[r²SCAN] LaPd3/Si(110) stack: interface energy per unit area = -0.47 J/m^2
[r²SCAN] crystalline RhW on amorphous Al2O3 with 2 O/nm² between them (remark: a learned potential made the glass): metal work function after separation from the dielectric = 5.191 eV, unrelaxed interfacial separation energy per unit area = 2.177 J/m^2
[a dielectric-dependent hybrid + spin-orbit coupling] BaHf0.25Ge0.75O3/Na0.5Ag0.5NbO3 on BaHf0.25Ge0.75O3(001) (remark: this method failed a lab check: barrier for electrons): CBO (Na0.5Ag0.5NbO3 − BaHf0.25Ge0.75O3) = -0.571 eV
[r²SCAN with HSE06 band edges] YAu on Ge(001) (remark: this method failed its lab check): barrier height ΦBn = 0.34 eV, barrier height ΦBp = 0.31 eV
[r²SCAN with hybrid band edges] interface between a-Nb0.9Ta0.1O2.5 and GaN (remark: a learned potential made the glass; this method failed a lab check: barrier for electrons): electron injection barrier = 0.926 eV
[r²SCAN] Lu/O-terminated diamond(111) stack: interface energy per unit area = -7.60 J/m^2
[a dielectric-dependent hybrid + spin-orbit coupling] PbZrO3/Ba0.5Ca0.5Hf0.75Ti0.25O3 on Sr0.5Pb0.5Hf0.75Ti0.25O3(001): VBO (PbZrO3 − Ba0.5Ca0.5Hf0.75Ti0.25O3) = 1.190 eV, calculated band gap of PbZrO3 = 3.415 eV, calculated band gap of Ba0.5Ca0.5Hf0.75Ti0.25O3 = 4.653 eV
[r²SCAN+rVV10] R3m InSe(0001) on Fm-3m CeO2(111): interface separation energy = 0.42 J/m^2, shortest nearest-neighbour distance across the interface = 3.39 angstrom, interface dipole Δ = -0.38 eV